Calculated properties

According to r2SCAN ΔSCF on r2SCAN+rVV10 geometries, a surface Hf atom (bonded to 6 O, and to O of the adsorbate; 1.9 Å below the adsorbate-free surface's top heavy atom) beside intact adsorbed HCOOH on hydroxylated monoclinic HfO2(-111), with 2.3 terminal OH, 2.3 bridging OH and 2.3 H2O per nm² (coverage 0.76 per nm²) (remark: its lab check passed, but had no case like this; its calibration, in a metal, may not carry over; at best metastable, as a reacted form is lower; less sure for a transition metal in a compound) has a binding energy Eb of the hafnium 4f7/2 level with respect to the vacuum level of the surface without adsorbates (calibrated to one measured line) of 21.18 eV.